Computed values

optPBE-vdW run on ZrCuGaGe in P4/nmm, neutral Ge vacancy, 32-atom cell, from the pure elements (remark: doubtful: it includes the strain energy of another functional's geometry) finished: defect formation energy = 2.2 eV